DFT results

With PET-OMat-S (machine-learned potential), we obtain for Mn3Co2Ni7 (space group Pmmm) an E_form of -0.08 eV atom⁻¹.

Calculations on HfAuZn4 (space group F-43m) with RPA@r2SCAN yield an E_form of -0.02 eV atom⁻¹.

Calculations on Mg2Cd2SSe3 (space group P3m1) with MACE-MPA-0 (machine-learned potential) yield an E_form of -0.96 eV atom⁻¹.

With PET-MAD-S 1.6 (machine-learned potential), we obtain for SrGeBr6 (space group R-3m) an E_form of -1.30 eV atom⁻¹.

Calculations on SnPbGe3Si (space group Cc) with rSCAN (remark: doubtful: it includes the strain energy of another functional's geometry) yield an E_form of 0.16 eV atom⁻¹.

With r2SCAN meta-GGA, we obtain for Pd4Cd5 (space group C2/m) an E_form of -0.35 eV atom⁻¹.

With SevenNet-l3i5 (machine-learned potential), we obtain for W4Ni (space group I4/m) an E_form of 0.05 eV atom⁻¹.

With SevenNet-0 (machine-learned potential), we obtain for KH3Cu2S2O10 (space group C2/m) an E_form of -1.25 eV atom⁻¹.

Calculations on Nb2CoAl4 (space group Cm) (magnetic ordering: ferromagnetic) with MS1 (remark: doubtful: it includes the strain energy of another functional's geometry) yield an E_form of -0.29 eV atom⁻¹.

With r2SCAN+rVV10, we obtain for Cs2NiBr5 (space group P4/mmm) an E_form of -1.48 eV atom⁻¹.

With HSE06 hybrid DFT, we obtain for Zr4PbCdC2 (space group P-6m2) (remark: doubtful: it includes the strain energy of another functional's geometry) an E_form of -0.75 eV atom⁻¹.

Calculations on MnNi6Zn (space group P4/mmm) with MS1 (remark: doubtful: it includes the strain energy of another functional's geometry) yield an E_form of -0.15 eV atom⁻¹.